Simulation summary

[r²SCAN+U and HSE06] rhombohedral Mg2 Mn1 O6 W1 in R3: largest longitudinal e = 1.21 C/m², largest longitudinal d = 9.7 pC/N, largest shear d = 19.1 pC/N, size of hydrostatic d = 3.7 pC/N, largest longitudinal g = 61.7 mV m/N, largest thickness coupling k2 = 4.1 %
[r²SCAN] Ca2YSbO6 in Pc: largest longitudinal e = 0.60 C/m², largest longitudinal d = 9.1 pC/N, largest shear d = 15.5 pC/N, size of hydrostatic d = 4.0 pC/N, largest longitudinal g = 28.0 mV m/N, largest thickness coupling k2 = 0.9 %
[r²SCAN+rVV10 and r²SCAN] NaSrAs in P-62m: largest longitudinal e = 0.10 C/m², largest longitudinal d = 1.8 pC/N, largest shear d = 3.6 pC/N, size of hydrostatic d = 0.0 pC/N, largest longitudinal g = 13.4 mV m/N, largest thickness coupling k2 = 0.1 %
[r²SCAN] Lu4Zr3O12 in P1: largest longitudinal e = 0.52 C/m², largest longitudinal d = 2.7 pC/N, largest shear d = 4.9 pC/N, size of hydrostatic d = 1.7 pC/N, largest longitudinal g = 13.2 mV m/N, largest thickness coupling k2 = 0.5 %
[r²SCAN] orthorhombic B3 H12 K1 Sr1 in Pna21: largest longitudinal e = 0.10 C/m², largest thickness coupling k2 = 0.6 %, largest shear thickness coupling k2 = 0.5 %, largest clamped film e31f = 0.05 C/m², largest harvesting figure = 0.05 GPa
[r²SCAN+rVV10 and r²SCAN] monoclinic Cd2 P3 Sb1 Sn2 in C2: largest longitudinal e = 0.06 C/m², largest longitudinal d = 1.1 pC/N, largest shear d = 2.5 pC/N, size of hydrostatic d = 0.2 pC/N, largest longitudinal g = 8.0 mV m/N, largest thickness coupling k2 = 0.0 %
[r²SCAN+U and HSE06] MoO(PO4) in Cc: largest longitudinal e = 1.92 C/m², largest longitudinal d = 19.9 pC/N, largest shear d = 19.6 pC/N, size of hydrostatic d = 10.4 pC/N, largest longitudinal g = 168 mV m/N, largest thickness coupling k2 = 29.9 %
[r²SCAN] IrPS in P213: largest longitudinal e = 0.10 C/m², largest longitudinal d = 0.4 pC/N, largest shear d = 0.8 pC/N, size of hydrostatic d = 0.0 pC/N, largest longitudinal g = 3.2 mV m/N, largest thickness coupling k2 = 0.0 %
[r²SCAN+rVV10 and r²SCAN] monoclinic As1 Cd1 P1 Sn1 in Cc: largest longitudinal e = 0.09 C/m², largest longitudinal d = 1.0 pC/N, largest shear d = 3.1 pC/N, size of hydrostatic d = 0.5 pC/N, largest longitudinal g = 7.9 mV m/N, largest thickness coupling k2 = 0.1 %
[r²SCAN] tetragonal Cu4 Hf1 Se4 in I-42m: largest longitudinal e = 0.04 C/m², largest longitudinal d = 0.5 pC/N, largest shear d = 2.4 pC/N, size of hydrostatic d = 0.0 pC/N, largest longitudinal g = 5.9 mV m/N, largest thickness coupling k2 = 0.0 %
[r²SCAN+rVV10 and r²SCAN] BaSr2As4 in Fdd2: largest longitudinal e = 0.42 C/m², largest longitudinal d = 6.5 pC/N, largest shear d = 8.0 pC/N, size of hydrostatic d = 4.1 pC/N, largest longitudinal g = 53.6 mV m/N, largest thickness coupling k2 = 2.0 %
[r²SCAN] chalcopyrite BeSiN2 in I-42d: largest longitudinal e = 0.11 C/m², largest longitudinal d = 0.2 pC/N, largest shear d = 0.4 pC/N, size of hydrostatic d = 0.0 pC/N, largest longitudinal g = 3.0 mV m/N, largest thickness coupling k2 = 0.0 %